crystal & space group & case & method & remark & conduction-band effective mass [m0] \\
\hline
LaYTa2O8 & No. 82 & - & r2SCAN meta-GGA & - & 2.94 \\
HfGeO4 & Cmmm & - & r2SCAN meta-GGA & - & 0.37 \\
MgGeIn2Ga2O8 & Cm & - & r2SCAN meta-GGA & - & 0.95 \\
AuInS2 & No. 84 & (001) biaxial strain, ε = -0.5% & MGGAC & - & 1.76 \\
Ag2HfSO6 & No. 225 & under 2.5 GPa pressure & DFT (PBEsol) & - & 0.32 \\
PbCdSe2 & P3m1 & at 8 GPa & HSE06 hybrid DFT & doubtful & 0.74 \\
C4H10F4PbS2 & No. 14 & - & DFT-LDA & doubtful: the result may have an error that comes from the set-up or the analysis & 5.11 \\
lithium hexafluorostannate (Li2SnF6) & No. 146 & lattice parameters set to Li2PbF6 values & TASK & - & 1.35 \\